Computed values

| Formula | System | Method | Remark | Result |
|---|---|---|---|---|
| titanium-doped Zn2SnO4 (P4122) with Ti substituting on 6.25% of Sn sites (7.7×10²⁰ cm⁻³) | periodic array of neutral dopants, at the undoped r2SCAN lattice, no spin-orbit coupling | DFT-r2SCAN | not checked against measurements | calculated Eg (undoped host) 2.006 eV; calculated HOMO–LUMO gap of the doped supercell over the sampled k-points 2.048 eV |
| monoclinic β-Ga2O3 (C2/m) with 1.67% of the Ga atoms replaced by La (6.3×10²⁰ cm⁻³) | periodic array of neutral dopants, site beside 6 O, at the undoped r2SCAN lattice, no spin-orbit coupling | TASK on r2SCAN geometries | not checked against measurements | calculated Eg (undoped host) 4.060 eV |
| crystalline AlSb (F-43m) containing 6.25 C_Sb impurities per hundred Sb sites (1.1×10²¹ cm⁻³) | periodic array of neutral dopants, at the undoped r2SCAN+rVV10 lattice, no spin-orbit coupling | LAK on r2SCAN geometries | not checked against measurements | calculated Eg (undoped host) 1.645 eV |
| 2H-MoTe2 (P63/mmc) with a substitutional Br_Te density of 5.4×10²⁰ cm⁻³ (2.08% of the Te sublattice) | bulk layered crystal, periodic array of neutral dopants, at the undoped r2SCAN+rVV10 lattice, site symmetry m, no spin-orbit coupling | r2SCAN on r2SCAN+rVV10 geometries | not checked against measurements | calculated Eg (undoped host) 0.878 eV |